{"formula": "La3Co2Sn3", "sg": "C2/m, No. 12", "xc": "DFT (r2SCAN)", "modulus of rigidity (G) [GPa]": 30.4, "Young's modulus E [GPa]": 78.6, "Poisson ratio (ν)": 0.29, "D_calc [g cm⁻³]": 7.45, "K [GPa]": 59.7, "A_U": 1.5}
{"formula": "Cu4Zn3", "sg": "R-3, No. 148", "xc": "DFT (r2SCAN)", "interband imaginary permittivity ε″ at 3 eV": 8.7, "interband imaginary permittivity ε″ at 5 eV": 5.5}
{"formula": "Mg3Ga5", "sg": "Cmcm, No. 63", "xc": "DFT (r2SCAN)", "modulus of rigidity (G) [GPa]": 24.4, "Young's modulus E [GPa]": 63.9, "Poisson ratio (ν)": 0.31, "D_calc [g cm⁻³]": 4.60, "K [GPa]": 54.2, "A_U": 0.38}
{"formula": "La4CuIn", "sg": "C2/c, No. 15", "xc": "DFT (r2SCAN)", "magnitude of the In quadrupole coupling constant [MHz]": 94.0, "highest nuclear quadrupole resonance frequency of indium [MHz]": 15.3}
{"formula": "InGeIrO6", "sg": "P-31c, No. 163", "xc": "DFT (r2SCAN)", "band-gap shift per unit pressure [meV/GPa]": -2.6, "calculated V(dE_g/dV) [eV]": 0.45, "calculated volume deformation potential of the minimum direct band gap [eV]": 0.03, "d ln M/d ln V": 0.23, "K [GPa]": 178}
{"formula": "La4GeSbTe2", "sg": "P2/m, No. 10", "xc": "r²SCAN+rVV10", "elastic stiffness C46 [GPa]": 20.5}
{"formula": "Sn6TeSe2S3", "sg": "C2/m, No. 12", "xc": "r²SCAN+rVV10", "lightness in the CIE L*a*b* color space": 78, "a*": 0.00, "CIELAB yellow-blue coordinate b*": 2, "C*": 2}
{"formula": "Pd5Au4In", "sg": "P4/mmm, No. 123", "xc": "DFT (r2SCAN)", "DOS at E_F [per eV per atom]": 0.29}